Formula	System	Functional	Remark	Result
gaseous CuHCl⁻	singlet, anion of: chlorohydridocopper	ωB97X-D3(BJ)	-	harmonic wavenumber (mode 1 of 4 in ascending order) 315 cm-1; harmonic wavenumber (mode 2 of 4 in ascending order) 456 cm-1; harmonic wavenumber (mode 3 of 4 in ascending order) 457 cm-1; harmonic wavenumber (mode 4 of 4 in ascending order) 1704 cm-1
gaseous SiMe2(OSiH3)	name: dimethyl(siloxo)silicon	ωB97M-V//ωB97X-D3(BJ)	-	root-mean-square radius of the orbital emptied by vertical ionization 1.7 Å
interstitial oxygen in amorphous InGaZnO₄ quenched at 3 K/ps	at a site where it rests at charge 0 as a peroxide ion, with O bonded to Ga at 1.89 Å, In at 2.19 Å, and O bonded to Zn at 1.96 Å, In at 2.25 Å, Ga at 2.33 Å, Fermi level at the conduction band minimum, against ½O2	HISS	a learned potential made the glass; not checked against measurements, and a related check on crystals missed; one site in one model	formation energy (charge 0) 0.91 eV; formation energy (charge -2) -2.34 eV
α-cristobalite SiO₂(101) surface with a single-silanol density of 4.9 nm⁻²	reaction O-H* + AlMe2Cl → O-AlMeCl* + CH4 (first ligand exchange), 1.63 nm² simulation cell	r²SCAN+rVV10	not checked against measurements	adsorption energy before reaction (negative if bound) -1.44 eV; reaction energy (from the separated reactants to the separated products) -2.84 eV; reaction energy (from the separated reactants to the adsorbed products, before desorption) -3.00 eV; desorption energy of the gaseous product 0.16 eV
the aqueous cleavage of the Si-Cl bond of Si(SiH3)3-Cl (a cluster model of silicon after a halogen's etch) by F⁻	1 further explicit water, etchant at 1 mol/L, associative path	LC-ωPBE-D3(BJ)/SMD//B3LYP-D4	this method missed its lab check; with so few waters the separated reactants lie too high, so the etchant seems too reactive	Gibbs energy of the reactant complex relative to the separated reactants (25 °C) 26.7 kJ/mol; Gibbs energy of the intermediate relative to the separated reactants (adduct, 25 °C) -52.0 kJ/mol; Gibbs energy of the product complex relative to the separated reactants (25 °C) -58.1 kJ/mol
amorphous HfO₂ surface at a coverage of 6.7 OH per nm²	F atom (bonded to Xe, and to Hf of the surface) of intact adsorbed XeF2, adsorbed at an areal density of 0.84/nm²	HSE06 ΔSCF on r²SCAN+rVV10 geometries	not checked against measurements; one small patch, and a learned potential made the glass; at best metastable, as a reacted form is lower; less sure, as electrons probably drifted into a level that the hole pulls down	core-level F 1s binding-energy shift (relative to F bonded to Xe in gaseous XeF2) -0.96 eV
Si(111), with one H on each top Si atom	etch step (*Si)2SiF2 + F2(g) → (*Si)SiF3 + *SiF (F2 breaking the Si-Si back bond; once the site has reacted with 1 HF), 1.15 nm² cell	rev-vdW-DF2//r²SCAN+rVV10	not checked against measurements	reaction energy (from the separated reactants to the product, at the best site found) -7.15 eV
a-Si₃N₄ with 4.3 NH₂/nm² and 4.3 NH/nm²	reaction MoOF4 → MoOF3* + F*, 1.16 nm² periodic slab model	r²SCAN+rVV10	not checked against measurements; its edge-sharing tetrahedra may be unusually reactive; one patch of a glass that a learned potential made; other bonds change too; the slab has a lower form	reaction energy (from the separated reactants to the adsorbed products) -2.10 eV
diamond (carbon)	defect pair of a silicon substitutional and a native carbon interstitial, charge -2, atom: C with 3 C at 1.33 to 1.39 Å, part of the defect	PBEsol ΔSCF on r²SCAN geometries	such values missed their lab check	core-level C 1s binding-energy shift (relative to the perfect crystal) -6.99 eV
reaction Ru(tmm)(CO)3* → Ru(CH2C(CH)CH2)(CO)3* + H* on Ru(0001) precovered with 10.1 O per nm²	1.59 nm² cell, tmm: trimethylenemethane	harmonic transition-state theory on RPBE//rev-vdW-DF2	may be too fast, as any rise to the separated fragments isn't counted; the reactant is unbound in this method, so this means little	log10 of the forward rate constant in s⁻¹ (200 °C) 1.4; log10 of the forward rate constant in s⁻¹ (300 °C) 3.4; log10 of the forward rate constant in s⁻¹ (400 °C) 4.7
gaseous RhCl(PF3)⁻	anion of: chloro(trifluorophosphine)rhodium	ωB97M-V//ωB97X-D3(BJ)	-	ground-state spin multiplicity 2
isolated neutral Cl–Ni atom pair	zero of energy at infinitely separated atoms, lowest electronic state obtained	scalar-relativistic PBE0	not checked against measurements	interaction energy (0.2 Å apart) 9022.3 eV; interaction energy (0.25 Å apart) 5633.8 eV; interaction energy (0.3 Å apart) 3664.0 eV; interaction energy (0.35 Å apart) 2451.8 eV; interaction energy (0.4 Å apart) 1700.7 eV; interaction energy (0.45 Å apart) 1223.9 eV